First-principles data

1. Ru(CH3NC(CH2)NCH3)(Me-amd)(CO)2 adsorbed on Ru(10-11), Me-amd: N,N'-dimethylacetamidinate: r2SCAN+rVV10//rev-vdW-DF2 (remark: the same calculation in rev-vdW-DF2 missed its lab check) formation energy E_f with respect to solid ruthenium and gaseous CH₄, NH₃, H₂O and H₂ 8.83 eV
2. MoCp(CO)2 adsorbed on Mo(110): r2SCAN+rVV10//rev-vdW-DF2 (remark: the same calculation in rev-vdW-DF2 missed its lab check) ΔEf [Mo(s), CH₄(g), H₂O(g), H₂(g) reference] 5.68 eV